{"compound": "SiO2(101) (α-cristobalite) with a trimethylsilyl (TMS) coverage of 2.4 nm⁻², bound through O, and an OH coverage of 2.4 nm⁻²", "system": "etch step (*O)Si(CH3)3 + COF2(g) → (*O)SiF(CH3)2 + CH3(COF)(g) (COF2 replacing CH3), cell area 1.63 nm²", "method": "ωB97M-V//r2SCAN+rVV10", "remark": "not checked against measurements; a better way to the gas may need less", "product desorption energy [eV]": 0.63}
{"compound": "Si(001)-(2×1):Cl", "system": "reaction Ge2H6(g) + Cl* → GeH3* + GeH3Cl(g) (exchange with a surface group; the two bonds swap partners) at a surface Si atom, surface supercell of 2.36 nm²", "method": "RPBE//r2SCAN+rVV10", "remark": "not checked against measurements; includes a rearrangement after desorption; other bonds change too; the product isn't quite the equation's", "desorption energy of the gaseous product [eV]": -1.23}